Calculated properties

| crystal | symmetry | case | functional | remark | result |
|---|---|---|---|---|---|
| hexagonal lanthanum oxide | - | Ti at the La position, net spin moment: 1 μB for charge 0, 0 μB for charge -1, metastable defect configuration for charge 0 | DD-r2SCAN | the spin is unsure; a lower electronic state was found; one vibration describes it poorly; such barriers missed their lab check, and real ones can be far lower | classical electron-capture energy barrier from the crossing of the configuration-coordinate curves, initial charge 0 0.13 eV; Marcus barrier height for electron trapping at the defect with charge 0 0.04 eV |
| beta-Si3N4 | P63/m | Mg on Si's site next to Si on N's site, on the N site with 3 Si neighbours at a mean 1.74 Å, net spin 1 μB at charge -2 and 0 μB at charge -3 | DD-r2SCAN | the pair isn't bound at some charges; such barriers missed their lab check, and real ones can be far lower | classical electron-capture energy barrier from the crossing of the configuration-coordinate curves, initial charge -2 0.30 eV; Marcus barrier height for electron trapping at the defect with charge -2 0.15 eV |
| wurtzite zinc oxide | - | complex formed by an interstitial H atom and Si at the Zn position, net magnetization 1 μB (q = +2), 0 μB (q = +1) | HISS | one charge is never the lowest (negative U); the pair isn't bound at some charges; such barriers missed their lab check, and real ones can be far lower | classical electron-capture energy barrier from the crossing of the configuration-coordinate curves, initial charge +2 0.03 eV; Marcus barrier height for electron trapping at the defect with charge +2 0.01 eV; classical hole capture barrier at charge +1 from the configuration coordinate diagram 0.00 eV; non-radiative hole-capture barrier by Marcus theory, starting from charge state +1 0.00 eV |
| wurtzite aluminum nitride | - | complex formed by a vacant Al site and Ga at the Al position, net magnetization 3 μB (q = 0), 2 μB (q = -1) | DD-r2SCAN | the carrier changes its orbital on the way; from an extrapolated curve; such barriers missed their lab check, and real ones can be far lower | classical hole capture barrier at charge -1 from the configuration coordinate diagram 2.27 eV |
| monoclinic hafnium oxide | - | complex formed by N at the O position and N at the O position, at O sites with 4 Hf neighbors (average 2.20 Å) and 4 Hf neighbors (average 2.20 Å), spin moment 1 μB in the -1 charge state and 0 μB in the -2 charge state, with the -2 charge state in a metastable structure | DD-r2SCAN | one charge is never the lowest (negative U); the pair isn't bound at some charges; the host also self-traps holes; from an extrapolated curve; such barriers missed their lab check, and real ones can be far lower | classical hole capture barrier at charge -2 from the configuration coordinate diagram 0.75 eV |
| beta-Ga2O3 | C2/m | Mo on Ga's site, on the Ga site with 6 O neighbours at a mean 2.00 Å, net spin 1 μB at charge +2 and 2 μB at charge +1 | DD-r2SCAN | the carrier changes its orbital on the way; from an extrapolated curve; such barriers missed their lab check, and real ones can be far lower | classical electron-capture energy barrier from the crossing of the configuration-coordinate curves, initial charge +2 0.89 eV |
| 4H-silicon carbide | - | complex formed by a vacant Si site and Sc at the Si position, both defects at cubic (k) sites of the Si sublattice, net magnetic moment 1 μB when the charge is 0 and 2 μB when it is -1 | DD-r2SCAN | the same atoms are lower as another defect; the spin is unsure; may be a broken-symmetry spin state; from an extrapolated curve; such barriers missed their lab check, and real ones can be far lower | classical hole capture barrier at charge -1 from the configuration coordinate diagram 0.40 eV |
| B1 magnesium oxide | - | Pd at the Mg position, net magnetization 1 μB (q = +1), 2 μB (q = 0) | DD-r2SCAN | the carrier changes its orbital on the way; such barriers missed their lab check, and real ones can be far lower | classical electron-capture energy barrier from the crossing of the configuration-coordinate curves, initial charge +1 2.16 eV; non-radiative hole-capture barrier by Marcus theory, starting from charge state 0 0.26 eV |
| anatase titanium dioxide | No. 141 | Y at the Ti position, net magnetization 2 μB (q = +1), 1 μB (q = 0) | DFT-r2SCAN | the same atoms are lower as another defect; the carrier changes its orbital on the way; the host also self-traps holes; from an extrapolated curve; such barriers missed their lab check, and real ones can be far lower | classical hole capture barrier at charge 0 from the configuration coordinate diagram 0.17 eV; non-radiative hole-capture barrier by Marcus theory, starting from charge state 0 0.17 eV |
| C | Fd-3m | S on C's site, net spin 0 μB at charge 0 and 1 μB at charge -1 | HISS | such barriers missed their lab check, and real ones can be far lower | classical electron-capture energy barrier from the crossing of the configuration-coordinate curves, initial charge 0 0.01 eV; Marcus barrier height for electron trapping at the defect with charge 0 0.01 eV |
| BN | F-43m | interstitial N, net spin 1 μB at charge 0 and 0 μB at charge -1 | DFT-r2SCAN | the carrier changes its orbital on the way; from an extrapolated curve; such barriers missed their lab check, and real ones can be far lower | classical hole capture barrier at charge -1 from the configuration coordinate diagram 1.76 eV |
| diamond cubic silicon | - | complex formed by substitutional N and substitutional Al, net magnetization 0 μB (q = 0), 1 μB (q = -1) | DFT-HSE06 | such barriers missed their lab check, and real ones can be far lower | classical electron-capture energy barrier from the crossing of the configuration-coordinate curves, initial charge 0 0.12 eV |
| monoclinic zirconia | No. 14 | native Zr interstitial, net magnetization 1 μB (q = +1), 0 μB (q = 0) | DD-r2SCAN | such barriers missed their lab check, and real ones can be far lower | classical electron-capture energy barrier from the crossing of the configuration-coordinate curves, initial charge +1 0.06 eV; Marcus barrier height for electron trapping at the defect with charge +1 0.04 eV |
| bixbyite In2O3 | Ia-3 | Mo on In's site next to a vacancy of In, on the In site with 6 O neighbours at a mean 2.19 Å and the In site with 6 O neighbours at a mean 2.19 Å, net spin 1 μB at charge +3 and 0 μB at charge +2 | DD-r2SCAN | one charge is never the lowest (negative U); the host also self-traps holes; from an extrapolated curve; such barriers missed their lab check, and real ones can be far lower | classical hole capture barrier at charge +2 from the configuration coordinate diagram 0.03 eV |
| tetragonal SrTiO3 | I4/mcm | vacancy of Ti, net spin 0 μB at charge 0 and 1 μB at charge -1, in a metastable form at charge 0 | HISS | a lower electronic state was found; one charge is never the lowest (negative U); depends on the cell's size; may include a distortion of the host itself; such barriers missed their lab check, and real ones can be far lower | classical electron-capture energy barrier from the crossing of the configuration-coordinate curves, initial charge 0 1.04 eV; Marcus barrier height for electron trapping at the defect with charge 0 0.96 eV; classical hole capture barrier at charge -1 from the configuration coordinate diagram 0.25 eV; non-radiative hole-capture barrier by Marcus theory, starting from charge state -1 0.24 eV |
| alpha-alumina | No. 167 | complex formed by an interstitial H atom and Si at the Al position, net magnetization 0 μB (q = 0), 1 μB (q = -1) | DFT-HSE06 | such barriers missed their lab check, and real ones can be far lower | classical electron-capture energy barrier from the crossing of the configuration-coordinate curves, initial charge 0 0.00 eV; Marcus barrier height for electron trapping at the defect with charge 0 0.00 eV |
| zinc-blende gallium arsenide | - | complex formed by a vacant As site and O at the As position, net magnetization 0 μB (q = 0), 1 μB (q = -1) | DFT-HSE06 | one charge is never the lowest (negative U); the same atoms are lower as another defect; from an extrapolated curve; such barriers missed their lab check, and real ones can be far lower | classical hole capture barrier at charge -1 from the configuration coordinate diagram 0.60 eV |
| sinoite (disilicon dinitride oxide) | - | O antisite on the N site, net spin moment: 0 μB for charge -1, 1 μB for charge -2, metastable defect configuration for charge -2 | HISS | one charge is never the lowest (negative U); such barriers missed their lab check, and real ones can be far lower | classical electron-capture energy barrier from the crossing of the configuration-coordinate curves, initial charge -1 0.40 eV |
| ordered Hf0.5Zr0.5O2 | No. 7 | Ta at the Hf position, net magnetization 0 μB (q = +1), 1 μB (q = 0) | HISS | such barriers missed their lab check, and real ones can be far lower | classical electron-capture energy barrier from the crossing of the configuration-coordinate curves, initial charge +1 0.04 eV; Marcus barrier height for electron trapping at the defect with charge +1 0.03 eV |
| cubic gallium phosphide | - | Mo at the Ga position, net magnetization 2 μB (q = +1), 1 μB (q = 0) | DFT-r2SCAN | such barriers missed their lab check, and real ones can be far lower | classical hole capture barrier at charge 0 from the configuration coordinate diagram 1.41 eV; non-radiative hole-capture barrier by Marcus theory, starting from charge state 0 1.28 eV |
| InGaZnO4 | P2/m | Sn on Ga's site next to a vacancy of Zn, with its cations ordered, net spin 1 μB at charge 0 and 0 μB at charge -1 | DD-r2SCAN | one charge is never the lowest (negative U); from an extrapolated curve; such barriers missed their lab check, and real ones can be far lower | classical hole capture barrier at charge -1 from the configuration coordinate diagram 0.08 eV |